DFT results

trigonal Au₇Pt₂ (P3̄1m, No. 162) was studied in SevenNet-l3i5 (machine-learned potential), where its bulk modulus equals 156 GPa.
rhombohedral titanium(III) sulfide (R3̄, No. 148) (-1.5% [112̄0] uniaxial strain) was studied in PET-OMAD-S (machine-learned potential), where its energy relative to the unstrained cell equals 1.485 meV/atom and its uniaxial stress, positive in tension equals -1.815 GPa.
tetragonal HfTiRuCo (P4mm, No. 99) was studied in DFT (LDA), where its density of states within about 0.2 eV of the Fermi level equals 0.791 states/eV per atom and its mean Fermi velocity equals 2.920 10⁵ m/s.
orthorhombic Au₂CdGeS₄ (Pmn2₁, No. 31) was studied in PET-MAD-S 1.6 (machine-learned potential), where its shear modulus (Hill average) equals 12.01 GPa, its Young's modulus (Hill average) equals 31.22 GPa, its Poisson's ratio (Hill average) equals 0.300, its longitudinal speed of sound in a polycrystal equals 2.567 km/s, its transverse speed of sound in a polycrystal equals 1.373 km/s and its elastic Debye temperature equals 160.4 K.
Within GW (G0W0@HSE06), tetragonal LaScRh₂Te₂ (P4̄m2, No. 115) is found to have a calculated smallest direct gap of 1.028 eV.
Within HSE06+D3(BJ), tetragonal NpOI (P4/nmm, No. 129) (remark: doubtful) is found to have a calculated band gap of 0.69 eV.
tetragonal V₂Ru₄ZnSi (P4/nmm, No. 129) (biaxial ε∥ = +3%, (100) plane) was studied in DFT-r2SCAN (remark: doubtful), where its energy relative to the unstrained cell equals 30.56 meV/atom.
Within rev-vdW-DF2, Xe (P63/mmc) is found to have an electron effective mass of 0.39 electron masses.